PdAgBi4 (P4/mmm) by GGA-PBE => net magnetic moment μ 0.00 Bohr magnetons per atom
sodium hexafluoroplumbate(IV) (P-31m, no. 162) by r2SCAN meta-GGA => net magnetic moment μ 0.00 Bohr magnetons per atom
Nb4NiP (P4/mcc, no. 124) by r2SCAN meta-GGA => net magnetic moment μ 0.00 Bohr magnetons per atom
Ba2SiTe4 (P21/m, no. 11) by r²SCAN+rVV10 => net magnetic moment μ 0.00 Bohr magnetons per atom
TlCuBe2Te4 (I-4) by r2SCAN meta-GGA => net magnetic moment μ 0.00 Bohr magnetons per atom
Dy2Sc3S6 (C2/c, no. 15) by r2SCAN meta-GGA (remark: 4f moments left out) => net magnetic moment μ 0.00 Bohr magnetons per atom
KW2O6 (P4/mmm, no. 123) by r2SCAN meta-GGA => net magnetic moment μ 0.00 Bohr magnetons per atom
BiThTe (I4/mmm, no. 139) by GGA-PBEsol => net magnetic moment μ 0.00 Bohr magnetons per atom
Rb2NaScF6 (Fm-3m) by r²SCAN+rVV10 => net magnetic moment μ 0.00 Bohr magnetons per atom
TcH (Fm-3m) by r2SCAN meta-GGA => net magnetic moment μ 0.00 Bohr magnetons per atom
SmHfN2 (R-3m, no. 166) by r2SCAN meta-GGA (remark: 4f moments left out) => net magnetic moment μ 0.00 Bohr magnetons per atom
Pd3Ga7 (Im-3m, no. 229) by r2SCAN meta-GGA => net magnetic moment μ 0.00 Bohr magnetons per atom